Ir₂P(100) (Fm3̄m) on top of In₄Se₃(100) (Pnnm) was studied in r²SCAN+rVV10 with HSE06 band edges (remark: this method failed a lab check: a barrier's change between two metals on one substrate), where its ΦBn equals -0.204 eV and its ΦBp equals 0.828 eV.

Within r2SCAN, Zr₅MoZn₄ (space group P4/mmm) is found to have a bulk modulus of 118 GPa.

Within r²SCAN+rVV10, YNiSb(110) (F4̄3m) on AlInP₂(112) (P4̄m2) [zincblende (110)] is found to have a work per unit area to separate the interface into two free surfaces of 1.50 J m⁻², a shortest interatomic distance across the interface of 2.29 Å and an interfacial dipole energy of -0.957 eV.

Within r2SCAN, a (112)-oriented Zr₃Ga₅ surface (space group Cmcm) is found to have a surface energy σ of 1.58 J m⁻².

P6/mmm YSi2(11-20) on P-4m2 InGaSb2(100) [zincblende (110)], fit 3 was studied in r²SCAN+rVV10 with HSE06 band edges (remark: this method failed a lab check: a barrier's change between two metals on one substrate), where its ΦBn equals 0.0455 eV and its ΦBp equals 0.0670 eV.

Within r²SCAN+rVV10, Pnma Mg2SiO4(100) on I41/amd TbPO4(110) is found to have a work per unit area to separate the interface into two free surfaces of 0.822 J m⁻², a shortest interatomic distance across the interface of 1.92 Å and an interfacial dipole energy of -1.61 eV.

ScB₂(101̄1) (P6/mmm) on Sr₂B₂O₅(001) (P2₁/c) was studied in r²SCAN+rVV10, where its shortest interatomic distance across the interface equals 2.19 Å and its interfacial dipole energy equals 2.09 eV.

AuZn(110) (Pm3̄m) on Ba₂ZnN₂(001) (I4/mmm) was studied in r²SCAN+rVV10, where its shortest interatomic distance across the interface equals 3.36 Å and its interfacial dipole energy equals 3.13 eV.